DFT results

Calculations on monoclinic Nb2MoVO8 (space group Pm) with PBEsol yield a computed energy band gap of 0.0 eV.
Calculations on trigonal InAlN2 (space group P3m1) (+2% [0001] uniaxial strain) with WC yield an energy relative to the unstrained structure of 4.425 meV per atom and a stress along the uniaxial loading direction (positive for tension) of 5.706 GPa.